- (0001)-oriented trigonal Te surface (space group #152), t$_{film}$ = 17.9 Å: DFT (LDA) (remark: doubtful) ionization energy 5.31 eV; vs expt.: Te (P3121): ionisation energy = 4.9 eV (sum of gap and electron affinity)